At the PBEsol level, TmFe₂In in Fm-3m shows a lowest optical phonon at the zone centre (negative if imaginary) of 68.79 cm⁻¹.
At the PET-MAD-S 1.6 (machine-learned potential) level, In₃GaPSb₃ in Pmm2 (under uniaxial strain of +2.4% in the [001] direction) shows a volume of 31.1 Å³/atom.
According to MACE-MPA-0 (machine-learned potential), Pb₂RuNbO₆ in P4/mmm (+2% biaxial strain parallel to (001), zero out-of-plane strain) has an energy relative to the unstrained cell of 11.95 meV/atom and a mean in-plane stress, positive in tension of 6.724 GPa.
At the PBE level, a nanosheet of Bi₂SeTe₂ shows a formation energy of -0.30 eV/atom.